Calculated properties

orthorhombic CMoNb [Fdd2], (101) surface plane by the study of adsorption in HSE06 (starting from r2SCAN's structures) (remark: on one of two sides that nearly tie) => DFT-HSE06 adsorption energy of atomic hydrogen -0.99 eV, DFT-HSE06 adsorption energy of atomic chlorine -2.35 eV, difference in adsorption energies (H minus Cl) at the HSE06 level 1.36 eV
orthorhombic B3IrNb [Cmcm], (131) surface plane by the study of adsorption in HSE06 (starting from r2SCAN's structures) => DFT-HSE06 adsorption energy of atomic hydrogen -0.524 eV